Within r2SCAN, La2AgAu (Pm) is found to have an interband ε2 (0.5 eV) of 81, an interband ε2 (0.75 eV) of 48, an interband ε2 (1 eV) of 37, an interband ε2 (1.25 eV) of 29, an interband ε2 (1.5 eV) of 19 and an interband ε2 (2 eV) of 10.
Within r2SCAN, YMg2Zn10 (Fmmm) is found to have an interband ε2 (3 eV) of 15 and an interband ε2 (5 eV) of 3.6.
Y6Rh5Ir (Cmmm) was studied in r2SCAN, where its interband ε2 (0.5 eV) equals 94, its interband ε2 (0.75 eV) equals 47, its interband ε2 (1 eV) equals 32, its interband ε2 (1.25 eV) equals 21, its interband ε2 (1.5 eV) equals 15 and its interband ε2 (2 eV) equals 8.7.
Within r2SCAN, V6RhGe (Pm-3) is found to have an interband ε2 (3 eV) of 18 and an interband ε2 (5 eV) of 9.8.
Within r2SCAN, Sc2Zr3Rh2 (C2/m) is found to have an interband ε2 (0.5 eV) of 73, an interband ε2 (0.75 eV) of 53, an interband ε2 (1 eV) of 46, an interband ε2 (1.25 eV) of 34, an interband ε2 (1.5 eV) of 28 and an interband ε2 (2 eV) of 21.
Y2AgO4 (I4/mmm) was studied in r2SCAN, where its interband ε2 (3 eV) equals 0.38 and its interband ε2 (5 eV) equals 1.5.
Within r2SCAN, Y3Mg3AgZn2 (P-62m) is found to have an interband ε2 (0.5 eV) of 70, an interband ε2 (0.75 eV) of 34, an interband ε2 (1 eV) of 27, an interband ε2 (1.25 eV) of 24, an interband ε2 (1.5 eV) of 24 and an interband ε2 (2 eV) of 18.
Within r2SCAN, Rh5Si3 (Pbam) is found to have an interband ε2 (0.5 eV) of 54, an interband ε2 (0.75 eV) of 42, an interband ε2 (1 eV) of 31, an interband ε2 (1.25 eV) of 29, an interband ε2 (1.5 eV) of 25 and an interband ε2 (2 eV) of 27.
Within r2SCAN, CrCoGe (P6_3/mmc) is found to have an interband ε2 (3 eV) of 12 and an interband ε2 (5 eV) of 9.6.
CuAg8 (C2/m) was studied in r2SCAN, where its interband ε2 (3 eV) equals 1.6 and its interband ε2 (5 eV) equals 4.0.
Within r2SCAN, ordered CuSe0.5S0.5 (P-4m2) is found to have an interband ε2 (0.5 eV) of 40, an interband ε2 (0.75 eV) of 21, an interband ε2 (1 eV) of 6.6, an interband ε2 (1.25 eV) of 3.3, an interband ε2 (1.5 eV) of 1.8 and an interband ε2 (2 eV) of 0.67.
Within r2SCAN, Ba3Au2Zn2 (Immm) is found to have an interband ε2 (3 eV) of 3.6 and an interband ε2 (5 eV) of 5.7.
LaCuAgIn (F-43m) was studied in r2SCAN, where its interband ε2 (3 eV) equals 8.5 and its interband ε2 (5 eV) equals 7.3.
Within r2SCAN, LaIrSi3 (I4mm) is found to have an interband ε2 (0.5 eV) of 25, an interband ε2 (0.75 eV) of 29, an interband ε2 (1 eV) of 29, an interband ε2 (1.25 eV) of 20, an interband ε2 (1.5 eV) of 34 and an interband ε2 (2 eV) of 19.
Within r2SCAN, Sc4InC2As (P-6m2) is found to have an interband ε2 (0.5 eV) of 4.5, an interband ε2 (0.75 eV) of 9.2, an interband ε2 (1 eV) of 19, an interband ε2 (1.25 eV) of 17, an interband ε2 (1.5 eV) of 15 and an interband ε2 (2 eV) of 13.
Within r2SCAN, Ta3Nb2Au2 (P-1) is found to have an interband ε2 (0.5 eV) of 105, an interband ε2 (0.75 eV) of 77, an interband ε2 (1 eV) of 60, an interband ε2 (1.25 eV) of 46, an interband ε2 (1.5 eV) of 36 and an interband ε2 (2 eV) of 26.
Within r2SCAN+rVV10, La4GaAsSe2 (P2/m) is found to have an interband ε2 (0.5 eV) of 31, an interband ε2 (0.75 eV) of 27, an interband ε2 (1 eV) of 20, an interband ε2 (1.25 eV) of 13, an interband ε2 (1.5 eV) of 9.6 and an interband ε2 (2 eV) of 5.7.
In3Sn4 (I4/mmm) was studied in r2SCAN, where its interband ε2 (0.5 eV) equals 117, its interband ε2 (0.75 eV) equals 87, its interband ε2 (1 eV) equals 69, its interband ε2 (1.25 eV) equals 51, its interband ε2 (1.5 eV) equals 35 and its interband ε2 (2 eV) equals 22.
HfRhAl2 (Cmcm) was studied in r2SCAN, where its interband ε2 (0.5 eV) equals 35, its interband ε2 (0.75 eV) equals 29, its interband ε2 (1 eV) equals 34, its interband ε2 (1.25 eV) equals 33, its interband ε2 (1.5 eV) equals 26 and its interband ε2 (2 eV) equals 19.
Within r2SCAN, Sc4Pd3Zn2 (C2/m) is found to have an interband ε2 (0.5 eV) of 81, an interband ε2 (0.75 eV) of 38, an interband ε2 (1 eV) of 26, an interband ε2 (1.25 eV) of 21, an interband ε2 (1.5 eV) of 15 and an interband ε2 (2 eV) of 12.
YMg5Pd (Cmcm) was studied in r2SCAN, where its interband ε2 (0.5 eV) equals 95, its interband ε2 (0.75 eV) equals 89, its interband ε2 (1 eV) equals 59, its interband ε2 (1.25 eV) equals 41, its interband ε2 (1.5 eV) equals 28 and its interband ε2 (2 eV) equals 16.
Within r2SCAN, Zr5Bi3S (P6_3/mcm) is found to have an interband ε2 (0.5 eV) of 62, an interband ε2 (0.75 eV) of 39, an interband ε2 (1 eV) of 35, an interband ε2 (1.25 eV) of 42, an interband ε2 (1.5 eV) of 34 and an interband ε2 (2 eV) of 17.
Within r2SCAN, Ti5Rh3 (P4/mmm) is found to have an interband ε2 (0.5 eV) of 65, an interband ε2 (0.75 eV) of 49, an interband ε2 (1 eV) of 47, an interband ε2 (1.25 eV) of 37, an interband ε2 (1.5 eV) of 27 and an interband ε2 (2 eV) of 29.
La2Ni2SbAs (P-6m2) was studied in r2SCAN, where its interband ε2 (0.5 eV) equals 13, its interband ε2 (0.75 eV) equals 18, its interband ε2 (1 eV) equals 24, its interband ε2 (1.25 eV) equals 19, its interband ε2 (1.5 eV) equals 15 and its interband ε2 (2 eV) equals 16.